First-principles data

At the r²SCAN+SOC level, Ga3BN2P2 [P3m1] shows an electronic density of states near the Fermi level (within about 0.2 eV) of 0.049 states/eV per atom.
According to rev-vdW-DF2, a (110)-oriented NiIrTiSc surface [F-43m] (d_slab = 6.6 Å) has an electronic density of states near the Fermi level (within about 0.2 eV) of 0.894 states/eV per atom.
At the vdW-DF2 level, a (001)-oriented Nb11Ta surface [Immm] (d_slab = 4.9 Å) shows an electronic density of states near the Fermi level (within about 0.2 eV) of 0.975 states/eV per atom.
According to DFT-HSE06, a (010)-oriented HfSc4N5 surface [Immm] (d_slab = 8.9 Å) has an electronic density of states near the Fermi level (within about 0.2 eV) of 0.122 states/eV per atom.
According to r²SCAN+SOC, GaCu2Y2 [C2/c] has an electronic density of states near the Fermi level (within about 0.2 eV) of 0.561 states/eV per atom.
At the DFT-HSE06 level, a (110)-oriented AlWTi2 surface [P4/mmm] (d_slab = 4.6 Å) shows an electronic density of states near the Fermi level (within about 0.2 eV) of 0.773 states/eV per atom.
At the HSE12 level, a (11-20)-oriented PdRh2Ru surface [R-3m] (d_slab = 5.4 Å) shows an electronic density of states near the Fermi level (within about 0.2 eV) of 0.653 states/eV per atom.
According to DFT-HSE06, the (0001) surface of RhCo3 [P63/mmc] (6.1 Å film) (remark: doubtful: the cells may be in different spin or electronic states, so their differences needn't come from the stated change) has an electronic density of states near the Fermi level (within about 0.2 eV) of 0.263 states/eV per atom, a spin polarization near the Fermi level of -39.42 % and a largest atomic spin magnetic moment of 2.301 Bohr magnetons.